DFT results

Compound  Symmetry  Case  Functional  Result
Hf3Zr3CoBi2  No. 189  (0001)-plane biaxial strain: -1%  DFT-r2SCAN  near-Fermi-level density of states (DOS, window half-width ≈ 0.2 eV) 0.731 states/eV per atom; elastic strain energy 2.851 meV/atom; mean in-plane normal stress in the tension-positive convention -2.086 GPa
La4Ge2SSe  No. 65  -  SCAN  near-Fermi-level density of states (DOS, window half-width ≈ 0.2 eV) 0.239 states/eV per atom
RuSn2  I4/mcm  -2.4% uniaxial strain along [100], other dimensions held  DFT-PBEsol  near-Fermi-level density of states (DOS, window half-width ≈ 0.2 eV) 0.597 states/eV per atom; elastic strain energy 8.523 meV/atom; σ_uniaxial (tensile > 0) -5.973 GPa
CaLaSe2  No. 123  biaxially strained by +1.5% in the (001) plane, cell otherwise fixed  DFT-r2SCAN  near-Fermi-level density of states (DOS, window half-width ≈ 0.2 eV) 0.368 states/eV per atom; average electron speed at the Fermi level 6.697 10⁵ m/s; elastic strain energy 6.293 meV/atom; mean in-plane normal stress in the tension-positive convention 2.317 GPa
Ir2GaB2  No. 139  -  MN12-SX  near-Fermi-level density of states (DOS, window half-width ≈ 0.2 eV) 0.297 states/eV per atom
ZrNiGa  No. 194  -  HISS+SOC  near-Fermi-level density of states (DOS, window half-width ≈ 0.2 eV) 0.571 states/eV per atom
ε-Cu3Sn  No. 59  +2.4% axial strain in the [010] direction  DFT-PBEsol  near-Fermi-level density of states (DOS, window half-width ≈ 0.2 eV) 0.262 states/eV per atom; elastic strain energy 2.188 meV/atom; σ_uniaxial (tensile > 0) 2.256 GPa
Fe2TeSeS2  No. 6  at 8 gigapascals  DFT-r2SCAN  near-Fermi-level density of states (DOS, window half-width ≈ 0.2 eV) 0.085 states/eV per atom